First-principles data

AlBa5Mo2O11 (Pnma) by r2SCAN+U → magnetic moment 0.00 μB per atom
Bi3Sn3Ti10 (P-62m) by r²SCAN → Ti 3d PDOS at E_F (states/eV/Ti atom) 0.86, Sn 5s PDOS at E_F (states/eV/Sn atom) 0.004, Sn 5p PDOS at E_F (states/eV/Sn atom) 0.058, Bi 6s PDOS at E_F (states/eV/Bi atom) 0.004, Bi 6p PDOS at E_F (states/eV/Bi atom) 0.046
InPS2Se2 (P1) by r2SCAN+rVV10 → electron DOS effective mass 1.1 mₑ, conduction band effective density of states N_c at 300 K 3e+19 cm⁻³, energy separation to the next conduction band 0.56 eV, hole eff. mass 0.91 mₑ, hole DOS effective mass 1.3 mₑ, effective DOS N_v (T = 300 K) 3.9e+19 cm⁻³
Fe2GaTi3 (P4/mmm) by r²SCAN → principal EFG component V_zz at the Ga site -2.99 ×10²¹ V/m², gallium electric field gradient (EFG) asymmetry parameter 0.00, Ga quadrupolar coupling constant C_Q (absolute value) 12.4 MHz, maximum gallium nuclear quadrupole resonance (NQR) frequency 6.18 MHz
BaCuLaSSe2 (Cmcm) by r2SCAN+rVV10 → average Bader volume of Ba 26.8 Å^3, average Bader volume of La 20.8 Å^3, average Bader volume of Cu 15.0 Å^3, average Bader volume of Se 33.7 Å^3, average Bader volume of S 27.5 Å^3
CoFeTi2 (P4/mmm) by r²SCAN → σ_abs/V for a small spherical nanoparticle in water at λ = 400–700 nm 9.4 μm²/μm³, σ_abs/V for a small spherical nanoparticle in water at λ = 700–1350 nm 4.7 μm²/μm³
C16H8Cl3Cu2N4S4Se4 (P-1) by r2SCAN+rVV10 → DOS(E_F) 0.14 per eV per atom
C6H18AsO6P3S6 (P-1) by r2SCAN+rVV10 → formation energy relative to the convex hull 128 meV/atom, atomization energy per atom 3.96 eV atom⁻¹, ρ 1.83 g/cc